Compound & Symmetry & Theory & Formation energy [eV/atom] \\
\hline
KNa$_{3}$AgF$_{5}$ & R3m & r2SCAN+U & -2.56 \\
BaNiO2 & I212121 & r2SCAN+U & -1.84 \\